Calculated properties

* Sb2SiS4F4 (space group C2): r2SCAN+rVV10 heat of formation -1.64 eV atom⁻¹
* CaNiO3 (space group R-3): r2SCAN calculated band gap 1.44 eV
* cinnabar-type HgSe (space group P3_221): HSE06 calculated minimum direct energy gap 1.49 eV [measured: HgSe (F-43m): band gap 0.0 eV (zero-gap material)]
* Na4SnS4 (sodium tin sulfide) (space group P-42_1c): r2SCAN, of the electrons alone, at long wavelengths birefringence Δn 0.025, refraction index 1.965